Simulation summary

- Ba5Ca3Cd2 in P1: DFT (r2SCAN) mean distance from Ba to its 2 nearest neighbours 3.575 Å